Simulation summary

[r²SCAN+U] trigonal lithium manganese iron fluoride LiMnFeF6 (space group P321, trigonal): per-axis rms displacement of Li atoms from equilibrium at 298 K = 0.134 Å, per-axis rms displacement of Mn atoms from equilibrium at 298 K = 0.093 Å, per-axis rms displacement of Fe atoms from equilibrium at 298 K = 0.088 Å, per-axis rms displacement of F atoms from equilibrium at 298 K = 0.112 Å
[r²SCAN+U] Mn4Nb2O9 (space group P-3c1): per-axis rms displacement of Mn atoms from equilibrium at 298 K = 0.084 Å, per-axis rms displacement of Nb atoms from equilibrium at 298 K = 0.067 Å, per-axis rms displacement of O atoms from equilibrium at 298 K = 0.084 Å
[r²SCAN+rVV10] monoclinic Ge2SbSe3 (space group P2_1/m, monoclinic): per-axis rms displacement of Ge atoms from equilibrium at 298 K = 0.143 Å, per-axis rms displacement of Sb atoms from equilibrium at 298 K = 0.141 Å, per-axis rms displacement of Se atoms from equilibrium at 298 K = 0.139 Å
[DFT (r2SCAN)] orthorhombic BaNi2P4: per-axis rms displacement of Ba atoms from equilibrium at 298 K = 0.096 Å, per-axis rms displacement of Ni atoms from equilibrium at 298 K = 0.076 Å, per-axis rms displacement of P atoms from equilibrium at 298 K = 0.074 Å
[DFT (r2SCAN)] orthorhombic yttrium silicide Y5Si4 (space group Pnma, orthorhombic): per-axis rms displacement of Y atoms from equilibrium at 298 K = 0.083 Å, per-axis rms displacement of Si atoms from equilibrium at 298 K = 0.086 Å
[r²SCAN+rVV10] tetragonal BiOBr (space group P4/nmm): per-axis rms displacement of Bi atoms from equilibrium at 298 K = 0.093 Å, per-axis rms displacement of O atoms from equilibrium at 298 K = 0.090 Å, per-axis rms displacement of Br atoms from equilibrium at 298 K = 0.109 Å
[r²SCAN+U] ScZrV2O6 (space group P1): per-axis rms displacement of Sc atoms from equilibrium at 298 K = 0.065 Å, per-axis rms displacement of Zr atoms from equilibrium at 298 K = 0.062 Å, per-axis rms displacement of V atoms from equilibrium at 298 K = 0.061 Å, per-axis rms displacement of O atoms from equilibrium at 298 K = 0.072 Å
[DFT (r2SCAN)] ZnPdO3 (space group R-3): per-axis rms displacement of Zn atoms from equilibrium at 298 K = 0.081 Å, per-axis rms displacement of Pd atoms from equilibrium at 298 K = 0.059 Å, per-axis rms displacement of O atoms from equilibrium at 298 K = 0.077 Å
[r²SCAN+rVV10] orthorhombic ordered Mg0.5Zn0.5Se (space group Pna2_1, orthorhombic): per-axis rms displacement of Mg atoms from equilibrium at 298 K = 0.121 Å, per-axis rms displacement of Zn atoms from equilibrium at 298 K = 0.119 Å, per-axis rms displacement of Se atoms from equilibrium at 298 K = 0.107 Å
[DFT (r2SCAN)] C11b Zr2Pd: per-axis rms displacement of Zr atoms from equilibrium at 298 K = 0.077 Å, per-axis rms displacement of Pd atoms from equilibrium at 298 K = 0.112 Å
[r²SCAN+U] monoclinic yttrium vanadium fluoride YVF7 (space group P2_1/c, monoclinic): per-axis rms displacement of Y atoms from equilibrium at 298 K = 0.075 Å, per-axis rms displacement of V atoms from equilibrium at 298 K = 0.073 Å, per-axis rms displacement of F atoms from equilibrium at 298 K = 0.116 Å
[r²SCAN+rVV10] monoclinic ordered SrTe0.75Se0.25 (space group P2/c, monoclinic): per-axis rms displacement of Sr atoms from equilibrium at 298 K = 0.107 Å, per-axis rms displacement of Te atoms from equilibrium at 298 K = 0.103 Å, per-axis rms displacement of Se atoms from equilibrium at 298 K = 0.105 Å
[r²SCAN+U] tetragonal LaUO2Cl2 (space group P4mm, tetragonal): per-axis rms displacement of La atoms from equilibrium at 298 K = 0.077 Å, per-axis rms displacement of U atoms from equilibrium at 298 K = 0.078 Å, per-axis rms displacement of O atoms from equilibrium at 298 K = 0.091 Å, per-axis rms displacement of Cl atoms from equilibrium at 298 K = 0.109 Å
[r²SCAN+U] MgFeSiO4 olivine: per-axis rms displacement of Mg atoms from equilibrium at 298 K = 0.074 Å, per-axis rms displacement of Fe atoms from equilibrium at 298 K = 0.075 Å, per-axis rms displacement of Si atoms from equilibrium at 298 K = 0.062 Å, per-axis rms displacement of O atoms from equilibrium at 298 K = 0.077 Å
[r²SCAN+rVV10] orthorhombic ordered Sr0.75Ca0.25S (space group Cmmm, orthorhombic): per-axis rms displacement of Sr atoms from equilibrium at 298 K = 0.088 Å, per-axis rms displacement of Ca atoms from equilibrium at 298 K = 0.095 Å, per-axis rms displacement of S atoms from equilibrium at 298 K = 0.091 Å
[DFT (r2SCAN)] KNaLaNbO5 (space group P4/nmm): per-axis rms displacement of K atoms from equilibrium at 298 K = 0.165 Å, per-axis rms displacement of Na atoms from equilibrium at 298 K = 0.096 Å, per-axis rms displacement of La atoms from equilibrium at 298 K = 0.075 Å, per-axis rms displacement of Nb atoms from equilibrium at 298 K = 0.070 Å, per-axis rms displacement of O atoms from equilibrium at 298 K = 0.101 Å